| Crystal | Symmetry | System | Functional | Remark | Result |
|---|---|---|---|---|---|
| Pd7NiPt2La2 | C2/m | - | MACE-MPA-0 (machine-learned potential) | - | compression modulus 128 GPa |
| Zr3O | P6322 | Co substituting for Zr, 1 in 18 | HSE06 hybrid DFT | - | electronic DOS in a window of about ±0.4 eV centered on the Fermi energy 0.451 states/eV per atom; DOS spin polarization near E_F 0.78 %; net spin magnetization integrated over the cell 1.226 μB; highest spin moment of any atom 1.966 μB |
| D022 VAl3 | I4/mmm | Si substituting for V, 1 in 9 | PET-MAD-S 1.6 (machine-learned potential) | - | substitution energy 2.98 eV |
| B1 YN | - | Mg-for-Y substitution (Mg_Y), sublattice concentration 1/16 | r2SCAN meta-GGA | - | cell parameter a 4.878 Å; average nearest-neighbor distance at the 6-coordinate dopant site 2.460 Å; ΔV_atom/V_atom -1.146 % |
| Cd2SSe | Pmm2 | Bi-for-S substitution (Bi_S) (site 2 of 2), sublattice concentration 1/6 | HSE06 hybrid DFT | - | calculated E_LUMO − E_HOMO 0.000 eV; net spin magnetization integrated over the cell 1 μB; highest spin moment of any atom 0.308 μB |
| Cr4Mo5 | I4/mmm | - | HSE06 hybrid DFT | - | electronic DOS in a window of about ±0.4 eV centered on the Fermi energy 0.467 states/eV per atom |
| WC-type HfS(11-20) surface | - | 8.4 Å thick layer | r2SCAN+SOC | doubtful: it includes the strain energy of another functional's geometry | surface energy 1.99 J m⁻² |
| chalcopyrite CuBSe2 | I-42d | I substituting for Se, 1 in 16 | r2SCAN+rVV10 | - | net spin magnetization integrated over the cell 1 μB; highest spin moment of any atom 0.234 μB |